Computed values

| Compound | Symmetry | System | Functional | Remark | Ideal biaxial strength (first peak of the true stress) [GPa] | Engineering biaxial strain at the peak stress [%] | Ratio of the ideal strength to the biaxial modulus |
|---|---|---|---|---|---|---|---|
| monoclinic gallium oxide (Ga2O3) | C2/m | β-Ga2O3-type structure, b < c < a, β = 104°, equibiaxial tensile strain in the (100) plane, relaxed along the plane normal | r2SCAN meta-GGA | not checked against measurements; in r2SCAN an instability sets in before the peak | 15.7 | 8.6 | 0.060 |
| hexagonal Ru | P63/mmc | under equibiaxial tensile strain in the (10-10) plane, relaxed along the normal | r2SCAN meta-GGA | not checked against measurements; in r2SCAN an instability sets in before the peak | 44.7 | 13 | 0.063 |
| hexagonal aluminum nitride (AlN) | P63mc | B4 structure, biaxial tension with εxx = εyy and σzz = 0, z ⊥ (0001) | r2SCAN meta-GGA | not checked against measurements | 25.2 | 7.5 | 0.051 |
| Si | Fd-3m | in biaxial tension in (110), equal strains in the plane, free along its normal | r2SCAN meta-GGA | not checked against measurements | 18.7 | 18 | 0.084 |